DFT results

Calculations on adsorbed RuO₄ on bare Mo(110) (coverage 0.89 per nm², intact) with r²SCAN+rVV10 (remark: partly dissociated, with a bond stretched by over 18%; at best metastable, as a reacted form is lower in r2SCAN+rVV10) yield a shortest O(adsorbate)-Mo(surface) bond length of 2.07 Å and a largest Δr(Ru–O) upon adsorption of 0.395 Å.